Simulation summary

Formula & Space group & Theory & Result \\
\hline
Fe$_{5}$B$_{3}$ & I4/mcm, #140 & r2SCAN & magnetisation μ0M in r2SCAN 1.86 T \\
Sr2FeO3Br & P4/nmm & r2SCAN+U+rVV10 & shear modulus 40 GPa; Young's modulus 97 GPa \\